Calculated properties

| Crystal | Space group | Functional | Magnetic moment [μB per atom] |
|---|---|---|---|
| Ti2RuAl | P4/mmm | GGA-PBEsol | 0.00 |